Simulation summary

| Formula | System | Method | Remark | Nuclear quadrupole coupling constant for niobium-93 [MHz] |
|---|---|---|---|---|
| monoclinic hafnium(IV) oxide | In dopant on a Hf site complexed with a Nb dopant on a Hf site, charge -1, spin 1/2, about C1 symmetry, nucleus: Nb with 7 O at 1.94 to 2.27 Å, part of the defect and with the most spin | PBEsol on HSE06 geometries | not checked against measurements | 105 |